Computed values

Within DFT-PBEsol, the (101) AlY8 surface (I4/mmm) (8.7 Å thick film) is found to have a work function φ of 3.0 eV.
Within HSEsol, a Br substitutional on Te (Br_Te) (6-fold site) in a sheet of Te5V (1 in every 30 substituted) is found to have a total spin magnetic moment of the cell of 7.166 μ_B and a maximum atom-resolved spin moment of 1.953 μ_B.
Nb3Ge (Cmcm) was studied in DFT (LDA) (remark: doubtful: it includes the strain energy of another functional's geometry), where its formation enthalpy equals -0.3 eV atom⁻¹.
Within DFT-r2SCAN, AgAu4CaMg (I-4m2) is found to have a formation enthalpy of -0.5 eV atom⁻¹.
Within DFT-PBEsol, Au4Si (C2221) is found to have a DOS near EF (about ±0.2 eV) of 0.115 states/eV per atom.
Within DFT-HSE06, a Sb substitutional on Ge (Sb_Ge) (site 1 of 2) in Ge5TeY8 (I-4) (1 in every 10 substituted) is found to have a ΔE_sub of -0.3 eV.
Within DFT-HSE06, the (110) surface of CuSbS2 (C2/c) (14.7 Å film) is found to have a calculated E_gap of 0.8 eV. In the lab, bulk CuSbS2 (phase not stated) shows a band gap of 1.55 eV (300 K, indirect, optical absorption).
Within DFT-HSE06, BaS3Sr2 (Immm) is found to have a calculated max. energy gap near EF of 3.299 eV and a calculated highest occupied to lowest unoccupied eigenvalue gap of 3.299 eV.